First-principles data

Within ωB97M-V with measured sublimation enthalpies and rev-vdW-DF2's formation energy of the solid, the reaction Ni(dmap)2(g) + 1/2 Si2Cl6(g) → NiSi(s) + CH3N(CH3)CH2C(CH3)O(g) + CH3NCH2(g) + 3/2 C2H2(g) + 3 HCl(g) + H2O(g) (dmap: 1-dimethylamino-2-propoxide) (remark: this method missed its lab check) is found to have a reaction enthalpy at 298 K of 5.82 eV.
the reaction MoO2Br2(g) + 10 SiH3Cl(g) → MoSi2(s) + SiBr2(g) + 5 SiCl2(g) + 2 SiO(g) + 15 H2(g) was studied in CCSD(T) with measured sublimation enthalpies and rev-vdW-DF2's formation energy of the solid, where its reaction enthalpy at 298 K equals 7.36 eV.
the reaction Ta(CH3O)5(g) + 4 SiH3Cl(g) → TaSi2(s) + 2 SiCl2(g) + 5 CO(g) + 27/2 H2(g) was studied in ωB97M-V with measured sublimation enthalpies and rev-vdW-DF2's formation energy of the solid (remark: this method missed its lab check), where its reaction enthalpy at 298 K equals 9.79 eV.
the reaction Rh(Me-amd)(CO)2(g) + 2 NH3(g) → Rh(s) + 4 HCN(g) + 2 CO(g) + 11/2 H2(g) (Me-amd: N,N'-dimethylacetamidinate) was studied in ωB97M-V with measured sublimation enthalpies (remark: this method missed its lab check), where its reaction enthalpy at 298 K equals 6.54 eV.
Within ωB97M(2) with measured sublimation enthalpies and rev-vdW-DF2's formation energy of the solid, the reaction Cu(P(CH3)3)Cp(g) + 3 AlH3(N(CH3)3)(g) → CuAl2(s) + AlCp(g) + 3 N(CH3)3(g) + P(CH3)3(g) + 9/2 H2(g) (remark: the same calculation in ωB97M-V missed its lab check) is found to have a reaction enthalpy at 298 K of 0.88 eV.
Within ωB97M(2) with measured sublimation enthalpies, the reaction Ru(Me-amd)2(CO)2(g) + 7/2 CH3OH(g) → Ru(s) + 11/2 CO(g) + 2 N2(g) + 8 CH4(g) (Me-amd: N,N'-dimethylacetamidinate) (remark: the same calculation in ωB97M-V missed its lab check) is found to have a reaction enthalpy at 298 K of -2.18 eV.
Within ωB97M-V with measured sublimation enthalpies, the reaction Ir(CH2CHCH2)3(g) → Ir(s) + 3/2 CH3CHCH2(g) + 3/2 CH2CCH2(g) (remark: this method missed its lab check) is found to have a reaction enthalpy at 298 K of 0.56 eV.
conversion of one Mo(PF3)6(g) with 18 H2(g) to Mo(s), releasing 6 PH3(g) and 18 HF(g) was studied in ωB97M(2) with measured sublimation enthalpies (remark: the same calculation in ωB97M-V missed its lab check), where its reaction enthalpy at 298 K equals 11.47 eV.
the reaction TiI4(g) + 3/2 [AlI3]2(g) + 13/2 H2(g) → Al3Ti(s) + 13 HI(g) was studied in ωB97M(2) with measured sublimation enthalpies and rev-vdW-DF2's formation energy of the solid (remark: the same calculation in ωB97M-V missed its lab check), where its reaction enthalpy at 298 K equals 12.79 eV.
2 Ni(CO)4 (g) + 3 SiH2Cl2 (g) → Ni2Si (s) + 2 SiHCl3 (g) + 8 CO (g) + 2 H2 (g) was studied in CCSD(T) with measured sublimation enthalpies and rev-vdW-DF2's formation energy of the solid, where its reaction enthalpy at 298 K equals 1.72 eV.
the reaction Sc(Me-amd)3(g) + 3 Al(CH3CH(CH2)CH3)3(g) → Al3Sc(s) + 9/2 CH3CH(CH3)CH3(g) + 9/2 CH3C(CH2)CH3(g) + 3 CH3CHNCH3(g) + 3 HCN(g) + 3/2 H2(g) (Me-amd: N,N'-dimethylacetamidinate) was studied in ωB97M-V with measured sublimation enthalpies and rev-vdW-DF2's formation energy of the solid (remark: this method missed its lab check), where its reaction enthalpy at 298 K equals 7.68 eV.
the reaction Co(iPr-amd)2(g) + AlI3(g) → CoAl(s) + 2 CH3CN(g) + 7/2 C2H4(g) + 2 HCN(g) + 3/2 I2(g) + 3 CH4(g) (iPr-amd: N,N'-diisopropylacetamidinate) was studied in ωB97M(2) with measured sublimation enthalpies and rev-vdW-DF2's formation energy of the solid (remark: the same calculation in ωB97M-V missed its lab check), where its reaction enthalpy at 298 K equals 7.42 eV.
Within ωB97M(2) with measured sublimation enthalpies and rev-vdW-DF2's formation energy of the solid, the reaction Ni(dmap)2(g) + 2 SiH4(g) → NiSi2(s) + CH3N(CH3)CH2C(CH3)O(g) + CH3CHCH2(g) + CH3NCH2(g) + 4 H2(g) + H2O(g) (dmap: 1-dimethylamino-2-propoxide) (remark: the same calculation in ωB97M-V missed its lab check) is found to have a reaction enthalpy at 298 K of 0.70 eV.
the reaction Ti(CH3)2Cp2(g) + Si2H6(g) → TiSi2(s) + 2 CpH(g) + C2H4(g) + 3 H2(g) was studied in ωB97M-V with measured sublimation enthalpies and rev-vdW-DF2's formation energy of the solid (remark: this method missed its lab check), where its reaction enthalpy at 298 K equals 0.12 eV.
the reaction IrF6(g) + 4 Al(CH3)3(g) → IrAl(s) + 3 Al(CH3)F2(g) + 9 CH3(g) was studied in ωB97M-V with measured sublimation enthalpies and rev-vdW-DF2's formation energy of the solid (remark: this method missed its lab check), where its reaction enthalpy at 298 K equals -1.80 eV.
the reaction Ru(EtCp)2(g) + 1/2 [Al(N(CH3)2)3]2(g) → RuAl(s) + 47/20 cyclo[C(CHCH3)CHCHCHCH](g) + 11/20 CH3NCH2(g) + 49/20 HCN(g) + 6 H2(g) was studied in ωB97M-V with measured sublimation enthalpies and rev-vdW-DF2's formation energy of the solid (remark: this method missed its lab check), where its reaction enthalpy at 298 K equals 8.91 eV.
the reaction 3 Ir(CH2CHCH2)(CO)3(g) + 5/2 Si2H6(g) → Ir3Si5(s) + 3 CH3CHCH2(g) + 9 CO(g) + 6 H2(g) was studied in ωB97M(2) with measured sublimation enthalpies and rev-vdW-DF2's formation energy of the solid (remark: the same calculation in ωB97M-V missed its lab check), where its reaction enthalpy at 298 K equals -2.07 eV.
Within ωB97M-V with measured sublimation enthalpies and rev-vdW-DF2's formation energy of the solid, the reaction 2 IrCp(CO)2(g) + 11 AlH3(N(CH3)3)(g) → Ir2Al9(s) + 2 AlCp(g) + 11 N(CH3)3(g) + 4 CO(g) + 33/2 H2(g) (remark: this method missed its lab check) is found to have a reaction enthalpy at 298 K of -1.21 eV.
Within ωB97M(2) with measured sublimation enthalpies and rev-vdW-DF2's formation energy of the solid, the reaction Ru(C6H6)(chd)(g) + 1/2 Si2H6(g) → RuSi(s) + 2 C6H6(g) + 5/2 H2(g) (chd: 1,3-cyclohexadiene) (remark: the same calculation in ωB97M-V missed its lab check) is found to have a reaction enthalpy at 298 K of -1.96 eV.